DFT results

We ran r2SCAN+rVV10 on rev-vdW-DF2 geometries on an ordered monolayer of the carboxylic acid C12H24O3 (R-COOH → RCOO* + H*, R = 11-hydroxyundecyl, H* on a surface anion) on clean α-Al2O3(0001) surface (1-molecule cell, 5.11 molecules/nm²) (remark: not checked against measurements) and found that its average reaction energy per adsorbate (uncoated surface and gas as reference, negative = favourable) is -3.18 eV.
When an ordered monolayer of the carboxylic acid C11H5F17O2 (R-COOH → RCOO* + H*, R = 1H,1H,2H,2H-perfluorodecyl, H* on a surface anion) on (-111) face of bare monoclinic HfO2 (3-molecule cell, 3.44 molecules/nm²) is calculated with BEEF-vdW on rev-vdW-DF2 geometries (remark: not checked against measurements), the average reaction energy per adsorbate (uncoated surface and gas as reference, negative = favourable) is -2.74 eV.
We ran r2SCAN+rVV10 on rev-vdW-DF2 geometries on an ordered monolayer of the phosphonic acid C6H6F9O3P (R-PO(OH)2 → RPO3H* + ½ H2, R = 1H,1H,2H,2H-perfluorohexyl) on clean W(110) (1-molecule cell, 2.83 molecules/nm²) (remark: not checked against measurements) and found that its average reaction energy per adsorbate (uncoated surface and gas as reference, negative = favourable) is -3.11 eV and its bare-substrate work function is 5.03 eV.
We ran BEEF-vdW on rev-vdW-DF2 geometries on an ordered monolayer of the carboxylic acid C3H6O2 (R-COOH → RCOO* + ½ H2, R = ethyl) on clean Cu(111) (1-molecule cell, 4.55 molecules/nm²) (remark: not checked against measurements) and found that its average reaction energy per adsorbate (uncoated surface and gas as reference, negative = favourable) is -0.52 eV and its bare-substrate work function is 4.98 eV.
We ran r2SCAN+rVV10 on rev-vdW-DF2 geometries on an ordered monolayer of the thiol C8H18S (R-SH → RS* + ½ H2, R = octyl) on bare Ru(0001) (4.54 molecules per nm², 2 per cell) (remark: not checked against measurements) and found that its average reaction energy per adsorbate (uncoated surface and gas as reference, negative = favourable) is -2.90 eV and its bare-substrate work function is 5.16 eV.
We ran r2SCAN+rVV10 on rev-vdW-DF2 geometries on an ordered monolayer of the phosphonic acid C11H23O3P (R-PO(OH)2 → RPO3H* + ½ H2, R = undec-10-enyl) on clean Mo(110) (1-molecule cell, 3.58 molecules/nm²) (remark: not checked against measurements) and found that its average reaction energy per adsorbate (uncoated surface and gas as reference, negative = favourable) is -3.70 eV and its bare-substrate work function is 4.76 eV.
We ran rev-vdW-DF2 on an ordered monolayer of the carboxylic acid C3H6O2 (R-COOH → RCOO* + H*, R = ethyl, H* on a surface anion) on clean (101) facet of anatase-phase TiO2 (2-molecule cell, 3.45 molecules/nm²) (remark: not checked against measurements) and found that its average reaction energy per adsorbate (uncoated surface and gas as reference, negative = favourable) is -1.41 eV and its areal reaction energy ΔE/A (uncoated surface and gas as reference, ΔE < 0 favorable) is -4.8 eV/nm².